DFT results

r2SCAN run on Y3NiGa2Al3 [P-62m] finished: magnitude of the Al quadrupole coupling constant = 5.16 MHz, position of the highest-frequency peak in the aluminum NQR spectrum = 1.53 MHz